Simulation summary

BaPdTe [P63/mmc], Y substituting for Ba, 1 in 8 by HSE06 -> substitution energy 1.68 eV
Sr5Bi3 [P63/mcm], Ba substituting for Sr (3-fold site), 1 in 20 by PET-MAD-S 1.6 (machine-learned potential) -> substitution energy -0.04 eV